{"compound": "V_O–F complex near the a-La2O3/a-SiO2 interface", "system": "a-La2O3 side of interface 1, d = 0.5 Å", "method": "HSE06", "remark": "one site in one model; includes a wider rearrangement of the stack; not checked against measurements", "energy to release F to an interstitial site 4.8 Å into amorphous SiO2, Fermi level at the CBM of amorphous La2O3 [eV]": 1.19}
{"compound": "V_O–F complex near the a-HfO2/a-SiO2 interface", "system": "a-SiO2 side of interface 1, d = 0.8 Å", "method": "HSE06", "remark": "one site in one model; not checked against measurements", "E_b (positive if bound) vs. interstitial F 4.8 Å into amorphous SiO2, E_F at mid-gap of amorphous HfO2 [eV]": 2.75, "energy to release F to an interstitial site 4.8 Å into amorphous SiO2, Fermi level at the CBM of amorphous HfO2 [eV]": -2.80}